DFT results

Si2GeSn [R3m], at 8 GPa by WC → density of states within about 0.2 eV of the Fermi level 0.126 states/eV per atom
Mg2Sr [I4_1/amd, #141] by r²SCAN → theoretical band gap 0.00 eV
AuIrSe2 [R-3m] by LDA → energy of formation 0.07 eV per atom
ZnSiO3 (zinc metasilicate) [P-1, #2] by BEEF-vdW (remark: doubtful) → hole mass (harmonic mean over directions) 2.582 m_e